First-principles data

MnRb2I2Cl4 (I4/mmm, tetragonal) by r2SCAN+U+rVV10 => nearest neighbours (Mn–Cl) 2.28 Å, nearest neighbours (Mn–I) 2.93 Å, nearest neighbours (Rb–Cl) 3.60 Å
Zr3AgZn2 (P4/mmm) by r2SCAN meta-GGA => nearest neighbours (Zr–Zn) 2.86 Å, nearest neighbours (Zr–Ag) 2.99 Å
Al3NbTi4 (P4/mmm, tetragonal) by r2SCAN meta-GGA => nearest neighbours (Ti–Al) 2.77 Å, nearest neighbours (Ti–Nb) 2.77 Å
Sn2AgPt (P-3m1, trigonal) by r2SCAN meta-GGA => nearest neighbours (Pt–Sn) 2.73 Å, nearest neighbours (Pt–Ag) 2.83 Å